- RuCu3Al3 (R3m), +2% uniaxial strain along [11-20]: r²SCAN strain averaged over the two transverse directions -0.766 %
- SbGaO3 (Pm-3m): mBJ calculated electronic band gap 1.81 eV
- rhombohedral intermetallic YPd4Cu2Cd (R-3m): HSE DOS within ~0.2 eV of E_F 0.338 states/eV per atom
- trigonal NbWCN (P3m1): WC DOS within ~0.2 eV of E_F 0.450 states/eV per atom